First-principles data

* rhombohedral Li₂HCl(112̄0) (R3̄m), 5.0 Å film: PBE (remark: doubtful: it includes the strain energy of another functional's geometry) specific surface energy 0.37 J m⁻²
* tetragonal AlPO₄ (aluminium orthophosphate) (I4̄), (100)-oriented surface, 7.6 Å film: PBEsol specific surface energy 1.09 J m⁻²
* beta1-NiZn(110), 7.7 Å film: PET-MAD-S 1.6 (machine-learned potential) specific surface energy 1.83 J m⁻²
* tetragonal AuGaAl(110) (P4mm), 6.5 Å film: MACE-MPA-0 (machine-learned potential) specific surface energy 0.60 J m⁻²